When vanadium substituting for chromium in CrN2 (chromium dinitride) (space group P6_3/mmc, No. 194) (substitution level 1/18) is calculated with GGA-PBEsol, the substitution energy is -0.48 eV. We ran PET-OMat-S (machine-learned potential) on Al substituting for Ga in PtPdAgGa (space group P4mm) (1 in 8) and found that its substitution energy is -0.87 eV. We ran r²SCAN on palladium substituting for iridium (next to 8 Ir and 4 Ru) in RuIr3 (space group P4/mmm, No. 123) (substitution level 1/24) and found that its substitution energy is 0.59 eV. When scandium substituting for aluminum (site 2 of 2) in SrAl4O7 (strontium dialuminate) (space group C2/c, No. 15) (substitution level 1/8) is calculated with MACE-MPA-0 (machine-learned potential), the substitution energy is -0.31 eV. When Cd substituting for Ge in kesterite Cu2ZnGeS4 (space group I-4) (1 in 4) is calculated with GGA-PBEsol, the substitution energy is 0.67 eV. We ran r2SCAN+rVV10 on manganese substituting for molybdenum (site 3 of 3) in Mo3Rh5 (space group Amm2, No. 38) (substitution level 1/12) and found that its substitution energy is 0.04 eV. When Si substituting for Bi in LaPd6Bi (space group P4/mmm) (1 in 4) is calculated with r2SCAN+SOC (remark: doubtful: it includes the strain energy of another functional's geometry), the substitution energy is -0.40 eV. When tantalum substituting for yttrium in YIr2Si2 (space group Cmme, No. 67) (substitution level 1/6) is calculated with LAK (remark: doubtful: it includes the strain energy of another functional's geometry), the substitution energy is 2.89 eV.